Calculated properties

CrMg2CaN4 (#31) by r2SCAN -> electron DOS effective mass 7.2 m_0, conduction band effective density of states N_c at room temperature 4.8e+20 cm⁻³, ΔE to next CB 0.00 eV, valence-band hole effective mass 3.1 m_0, m_h* (DOS) 5.2 m_0, valence band effective density of states N_v at room temperature 3e+20 cm⁻³
PuCsO4 (#14) by r2SCAN+U -> oxygen 2p occupation number per atom 4.4, VBM-referenced center of mass of the occupied O 2p partial DOS -2.14 eV
In3Te4 (#12) by r2SCAN+rVV10 -> reflectance at 450 nm 41 %, reflectance at 550 nm 39 %, reflectance at 633 nm 41 %, reflectance at 650 nm 41 %
NaFe(SO4)F·2H2O (#11) by r2SCAN+U -> elastic modulus c11 72.6 GPa, elastic modulus c12 36.9 GPa, elastic modulus c13 30.5 GPa, elastic modulus c22 92.1 GPa, elastic modulus c23 32.9 GPa, elastic modulus c33 69.1 GPa